sapphire (aluminum(III) oxide), P$_\text{O}$, charge 0, spin 1/2, about C2 symmetry, nucleus: Al with 5 O at 1.79 to 2.14 Å and 1 P at 2.24 Å, 2.24 Å from the atom with the most spin, mean of 2 alike / PBEsol on HSE06 geometries / ²⁷Al quadrupolar coupling constant -11.8 MHz / integrated spin magnetization in the atom's Voronoi volume 0.041 electrons